Computed values

Compound & Symmetry & Functional & Remark & Result \\
\hline
film of TiO2(112) (I4_1/amd) on AlP(100) & - & r2SCAN+rVV10 & - & shortest nearest-neighbor distance across the interface 1.80 angstrom; interface dipole potential -1.06 eV \\
film of ErSb(100) on SrS(100) & - & r2SCAN+rVV10 & - & shortest nearest-neighbor distance across the interface 2.91 angstrom; interface dipole potential 1.98 eV \\
CuCl(110)/AlGaN2(100) [wurtzite (11-20)] interface, coincidence cell 2 & - & r2SCAN+rVV10 with HSE06 band edges & - & valence band offset of CuCl with respect to AlGaN2 0.957 eV; conduction band offset of CuCl with respect to AlGaN2 -1.07 eV \\
film of Pt(111) on rhombohedral Al2O3(11-23), coincidence cell 2 & - & r2SCAN+rVV10 & this method failed a lab check: work of separation & work of separation W_sep 1.70 J m-2 \\
Cu2SiSe3(010)/HgCdTe2(100) [zincblende (110)] interface & - & r2SCAN+rVV10 with HSE06 band edges & - & valence band offset of Cu2SiSe3 with respect to HgCdTe2 0.305 eV; conduction band offset of Cu2SiSe3 with respect to HgCdTe2 1.29 eV \\
I4/mcm TiSb2(112) on F-43m BP(111)A, fit 3 & - & r2SCAN+rVV10 & this method failed a lab check: work of separation & work of separation W_sep 1.67 J m-2 \\
junction between PbTiO3 and YScO3, (001) orientation, at the in-plane lattice constant of SrTiO3 & - & a dielectric-dependent hybrid+SOC & - & valence band offset of PbTiO3 with respect to YScO3 1.17 eV; calculated bandgap of PbTiO3 2.41 eV; calculated bandgap of YScO3 6.84 eV \\
I4/mmm In(101) on P63/mmc K3Sb(0001) & - & r2SCAN+rVV10 & this method failed a lab check: work of separation & work of separation W_sep 0.801 J m-2 \\
Fm-3m Cu(100) on Cmcm ZrSi2(010) & - & r2SCAN+rVV10 & - & work of separation W_sep 4.25 J m-2; shortest nearest-neighbor distance across the interface 2.37 angstrom; ΔΦ (Cu relative to ZrSi2) 0.420 eV \\
film of Pd(111) on BeSe(111)A & - & r2SCAN+rVV10 & this method failed a lab check: work of separation & work of separation W_sep 1.53 J m-2 \\
P-3m1 HfTe2(0001) on F-43m AlAs(111)B, fit 3 & - & r2SCAN+rVV10 with HSE06 band edges & this method failed a lab check: a barrier's change between two metals on one substrate & Schottky barrier to the conduction band 1.77 eV; Schottky barrier to the valence band 0.206 eV \\
CsCl(110)/Ca3SnO(110) interface & - & r2SCAN+rVV10 with HSE06 band edges & - & valence band offset of CsCl with respect to Ca3SnO -5.87 eV; conduction band offset of CsCl with respect to Ca3SnO 0.475 eV \\
junction between In0.5Al0.3125Ga0.1875As and AlAs, (110) orientation, at the in-plane lattice constant of In0.375Al0.625As & - & HSE06+SOC & - & conduction band offset of AlAs with respect to In0.5Al0.3125Ga0.1875As 0.377 eV; valence band offset of In0.5Al0.3125Ga0.1875As with respect to AlAs 0.314 eV; calculated bandgap of In0.5Al0.3125Ga0.1875As 1.17 eV; calculated bandgap of AlAs 1.86 eV \\
a-ZrO2–Au3Ta interface & - & r²SCAN & a learned potential made the glass & vacuum work function of the separated metal slab 4.62 eV; unrelaxed work of separation 1.43 J m-2 \\
InGaN2(100) [wurtzite (11-20)]/tetragonal HfO2(001) interface & - & r2SCAN+rVV10 with HSE06 band edges & - & valence band offset of InGaN2 with respect to HfO2 2.12 eV; conduction band offset of InGaN2 with respect to HfO2 -2.59 eV \\
Al1 Cu2 Ga1 O4 & #10 & r²SCAN & - & compression modulus 182 GPa \\
film of NbAu2(10-10) on cubic CuI(110) & - & r2SCAN+rVV10 & - & shortest nearest-neighbor distance across the interface 2.50 angstrom; interface dipole potential -0.520 eV \\
TaNiAl & Cmcm & r²SCAN & - & enthalpy of formation -0.5 eV per atom \\
film of bcc W(111) on Rb2Te(111) & - & r2SCAN+rVV10 & this method failed a lab check: work of separation & work of separation W_sep 0.671 J m-2 \\
BPO4(100)/SiGe(110) interface & - & r2SCAN+rVV10 with HSE06 band edges & - & valence band offset of BPO4 with respect to SiGe -5.85 eV; conduction band offset of BPO4 with respect to SiGe 2.78 eV \\
film of RuO2(100) on AlTaO4(010) & - & r2SCAN+rVV10 & - & shortest nearest-neighbor distance across the interface 1.81 angstrom; interface dipole potential -0.0585 eV \\
film of Ge(111) on CaMg2N2(0001) & - & r2SCAN+rVV10 & - & work of separation W_sep 1.38 J m-2; shortest nearest-neighbor distance across the interface 1.91 angstrom; interface dipole potential 2.03 eV \\
film of NaTlO2(10-14) on trigonal SiO2(10-11), coincidence cell 2 & - & r2SCAN+rVV10 & - & shortest nearest-neighbor distance across the interface 1.63 angstrom \\
film of RuO2(100) on Tm2O2S(0001) & - & r2SCAN+rVV10 & - & shortest nearest-neighbor distance across the interface 1.97 angstrom; interface dipole potential 1.04 eV \\
film of TiN(100) on Cs2O(0001) & - & r2SCAN+rVV10 & - & shortest nearest-neighbor distance across the interface 3.46 angstrom; interface dipole potential 1.17 eV \\
InP(110)/As2Te3(201) interface & - & r2SCAN+rVV10 with HSE06 band edges & - & valence band offset of InP with respect to As2Te3 -0.422 eV; conduction band offset of InP with respect to As2Te3 0.294 eV \\
P-4m2 InGaAs2(100) [zincblende (110)] on P63mc InN(11-20) & - & r2SCAN+rVV10 with HSE06 band edges & - & valence band offset of InGaAs2 with respect to InN 1.23 eV; conduction band offset of InGaAs2 with respect to InN 1.10 eV \\
film of Al(111) on AlSb(111)A, coincidence cell 4 & - & r2SCAN+rVV10 & - & shortest nearest-neighbor distance across the interface 2.63 angstrom; interface dipole potential 0.105 eV \\
film of Ca2SiO4(100) on AlF3(11-20) & - & r2SCAN+rVV10 & - & work of separation W_sep 2.04 J m-2; shortest nearest-neighbor distance across the interface 1.83 angstrom; interface dipole potential -4.24 eV \\
Rh(111)/AlN(10-10) stack, coincidence cell 2 & - & r2SCAN+rVV10 with HSE06 band edges & this method failed a lab check: a barrier's change between two metals on one substrate & Schottky barrier to the conduction band 3.35 eV; Schottky barrier to the valence band 2.30 eV \\
film of LiI(110) on InP(110), coincidence cell 2 & - & r2SCAN+rVV10 & - & work of separation W_sep 0.657 J m-2; shortest nearest-neighbor distance across the interface 2.57 angstrom; interface dipole potential -0.405 eV \\
junction between La0.5Bi0.5Al0.75Sc0.25O3 and NaSbO3, (001) orientation, at the in-plane lattice constant of PbTiO3 & - & a dielectric-dependent hybrid+SOC & - & valence band offset of La0.5Bi0.5Al0.75Sc0.25O3 with respect to NaSbO3 0.927 eV; calculated bandgap of La0.5Bi0.5Al0.75Sc0.25O3 4.29 eV; calculated bandgap of NaSbO3 3.07 eV \\